Computed values

MACE-MPA-0 (machine-learned potential) predicts that Sb2AlNP2 [P3m1] (remark: doubtful: it relaxed to a cell whose proportions differ from the given one's by over 8%) has a Hill-averaged shear modulus G_H of 18.49 GPa, a polycrystalline Young's modulus (Hill) of 49.81 GPa, a stiffness matrix element C11 of 104.8 GPa, a stiffness matrix element C12 of 60.77 GPa, a stiffness matrix element C13 of 18.83 GPa and a stiffness matrix element C33 of 92.66 GPa.

DFT-PBEsol gives ordered Cd0.5Zn0.5S0.75Se0.25 [P3m1] (+1.5% biaxial strain parallel to (0001)) (remark: without LO-TO splitting) an ω_max(Γ) of 327 cm-1.